Computed values

HSE run on TlInGeF6 in No. 156 finished: theoretical band gap = 4.7 eV
r²SCAN run on TlMgRu2O8 in C2/m finished: theoretical band gap = 0.0 eV
r2SCAN+U+rVV10 run on thallium barium manganese bromide Tl2BaMnBr6 in No. 14 finished: atomic volume = 33 Å^3/atom
r²SCAN run on Ga9As8N in No. 1 finished: convex hull distance ΔE_hull = 85 meV atom⁻¹, cohesive energy (E_coh) = 3.35 eV/atom, ρ_calc = 5.41 g/cm^3
r²SCAN run on Ta2Se in C2/m finished: ΔH_f = -0.5 eV/atom
r²SCAN run on V4FeRu3 in Pmmm finished: reflectance trough wavelength = 610 nm, reflectance at the dip = 56 %
r²SCAN run on hafnium indium germanide Hf4InGe7 in No. 119 finished: average interband dielectric loss factor ε″ over the 800–2500 nm band = 40
r²SCAN run on FrSr(BH4)3 in P21212 finished: mean Fr Bader volume = 43.4 Å^3, mean Sr Bader volume = 18.0 Å^3, mean B Bader volume = 3.7 Å^3, mean H Bader volume = 10.5 Å^3
r2SCAN shifted to the HSE06 gap run on calcium scandium selenide CaSc2Se4 in No. 63 finished: theoretical onset energy in excess of the band gap E_g = 0.71 eV, direct absorption onset at α = 10 μm⁻¹ = 2.88 eV, α_dir(589 nm) = 2.5 per μm, ideal solar conversion efficiency of a 0.5 micron thick PV cell without phonon-assisted absorption = 13.0 %
r²SCAN run on CaMgAuIn intermetallic in No. 36 finished: principal EFG component V_zz at the Ca site = 2.53 ×10²¹ V/m², asymmetry parameter of the electric field gradient at Ca = 0.60, magnitude of the Ca quadrupole coupling constant = 2.49 MHz, position of the highest-frequency peak in the calcium NQR spectrum = 0.514 MHz, principal EFG component V_zz at the Mg site = 0.90 ×10²¹ V/m², asymmetry parameter of the electric field gradient at Mg = 0.52
r²SCAN run on yttrium silver silicide Y3Ag2Si4 in No. 12 finished: C44 = 64.0 GPa, C55 = 54.2 GPa, C66 = 61.9 GPa, C15 = -19.8 GPa, C25 = -13.0 GPa, C35 = -23.4 GPa
r²SCAN run on BaCaLaBiO6 in No. 134 finished: average QTAIM charge of Ba = 1.59 e, average QTAIM charge of Ca = 1.57 e, average QTAIM charge of La = 2.18 e, average QTAIM charge of Bi = 2.58 e, average QTAIM charge of O = -1.32 e